- cubic gallium(III) arsenide (GaAs) (F-43m), substitutional Sn on the Ga site at a perfect screw dislocation, Burgers vector 1/2⟨110⟩, line along ⟨110⟩, core structure: glide set, reconstructed with a double period, one defect per 16.0 Å of line: DFT-r2SCAN (remark: not checked against measurements) transition level above the bulk valence band (+1/0, at the core) 0.52 eV